With r2SCAN+U, we obtain for the (0001) surface of Fe3In2GaO9 in P63/mcm a surface energy of 1.26 J m-2.